Calculated properties

When Pt4TiSSe9 (P3m1) is calculated with r2SCAN+rVV10, the c44 is 18.76 GPa and the Poisson's ratio (Hill) is 0.241.
We ran DFT-r2SCAN on nickel niobate (#113) (remark: doubtful) and found that its harmonic average of the effective mass of holes over crystal directions is 5.653 m0.
When Fe3Ta (#225) is calculated with DFT-PBEsol, the density of electronic states g(E) within roughly 0.4 eV on either side of the Fermi level is 0.629 states/eV per atom, the DOS spin polarization near EF is -3.78 %, the modulus of rigidity (Hill average) is 94.30 GPa, the E_VRH is 250.1 GPa, the largest normal-mode wavenumber at the simulation cell's Brillouin-zone center is 278.2 cm^-1 and the maximum local spin moment is 2.592 μ_B.
We ran r2SCAN+rVV10+SOC on GaIn7N5Sb3 (#160) (remark: doubtful: it includes the strain energy of another functional's geometry) and found that its heat of formation is 0.07 eV atom⁻¹.
We ran DFT (LDA) on Mn3Ge (#221) (spins 120° order) and found that its net magnetization is 0.00 μ_B/atom. In the lab, Mn3Ge (D0_22, I4/mmm) shows a saturation moment per atom of 0.23 μB (298 K, composition Mn3.4Ge).
When In4RhIr (#123) is calculated with SCAN, the V/N is 20.8 Å3/atom.
When ordered Sr0.5Ca0.5Mg2Al2N4 (#1) (+2.25% biaxial strain in the (001) plane) is calculated with r2SCANh, the calculated electronic band gap is 3.46 eV.
We ran DFT-PBEsol on Ni3Pd3Fe2 (#47) (-3% biaxial strain in the (001) plane) and found that its density of electronic states g(E) within roughly 0.2 eV on either side of the Fermi level is 0.829 states/eV per atom, its DOS spin polarization near EF is -61.01 %, its maximum local spin moment is 3.035 μ_B, its magnetocrystalline anisotropy energy (positive for an easy axis) is 0.045 meV per atom, its uniaxial magnetocrystalline anisotropy constant Ku (positive for easy axis) is 0.596 MJ/m³ and its orbital magnetic moment of the most magnetic element is 0.064 μ_B.
When BaLi2PH (#63) is calculated with DFT (LDA), the calculated electronic band gap is 1.10 eV.
We ran MS0 on PtCo2GeSi2 (#123) (on the lattice of Co2NiGeSi2) and found that its density of electronic states g(E) within roughly 0.2 eV on either side of the Fermi level is 0.690 states/eV per atom.
When Zn8AlGa (C2/m) (-1% biaxial strain in the (001) plane) is calculated with DFT (LDA), the density of electronic states g(E) within roughly 0.2 eV on either side of the Fermi level is 0.290 states/eV per atom.
When FeNi4Cd3 (P4/mmm) (on the lattice of FeNi4Zn3) is calculated with DFT-PBEsol, the avg. NN distance rNN is 2.457 angstrom and the Cd-site bond length averaged over the 12 nearest neighbours is 2.565 angstrom.
When Ba2AlSnP (P21/m) is calculated with DFT-r2SCAN, the calculated direct gap Eg,dir is 0.564 eV.
When NiPt2RuMo4 (#38) is calculated with DFT-r2SCAN, the D_calc is 13.29 g cm⁻³, the avg. NN distance rNN is 2.717 angstrom, the a-axis lattice constant is 4.462 angstrom, the lattice constant b is 5.461 angstrom, the unit-cell parameter c is 9.572 angstrom and the Ru-site bond length averaged over the 12 nearest neighbours is 2.743 angstrom.
When Sn4CuPd (#123) is calculated with DFT-r2SCAN, the D_calc is 7.962 g cm⁻³, the avg. NN distance rNN is 2.788 angstrom, the a-axis lattice constant is 4.567 angstrom, the unit-cell parameter c is 6.448 angstrom and the Cu-site bond length averaged over the 8 nearest neighbours is 2.784 angstrom.
We ran DFT-HSE06 on TiMnAgS4 (#74) (-1.5% biaxial strain in the (001) plane) and found that its maximum local spin moment is 3.962 μ_B.
We ran optB88-vdW on yttrium oxytelluride (#139) (+2% biaxial strain in the (110) plane, other dimensions held) (remark: doubtful) and found that its electron effective mass m* is 1.82 m0.
When ReNbS3Se (#156) is calculated with optB86b-vdW, the calculated electronic band gap is 0.00 eV.
We ran DFT (LDA) on CoRu2Cu (P4/mmm) and found that its net magnetization is 0.18 μ_B/atom.
When Al4N2AsSb (Pmm2) (+1% biaxial strain in the (100) plane) is calculated with DFT-PBEsol, the calculated electronic band gap is 0.00 eV.
We ran r2SCAN+SOC on Al5Zn (#65) and found that its density of electronic states g(E) within roughly 0.2 eV on either side of the Fermi level is 0.308 states/eV per atom.
We ran PBEsol+DMFT on MnBeS2 (#122) and found that its largest screened d-shell local moment in the paramagnetic phase is 4.766 μ_B and its highest instantaneous on-site magnetic moment of the d electrons is 4.790 μ_B.
We ran DFT-r2SCAN on Fe3Pt (Pm-3n) (spins up-up-down) and found that its density of electronic states g(E) within roughly 0.2 eV on either side of the Fermi level is 0.835 states/eV per atom, its DOS spin polarization near EF is 5.20 %, its maximum local spin moment is 3.058 μ_B and its energy referenced to the calculation started from parallel spins is 245.6 meV per Fe atom. As measured, Fe3Pt (Cu3Au type, Pm-3m) has an ordered moment of 2.7 μB (for Fe, 4.2 K, atomically ordered).
When Pd2S3 (R-3) is calculated with DFT-r2SCAN (remark: doubtful), the unit-cell parameter c is 17.05 angstrom.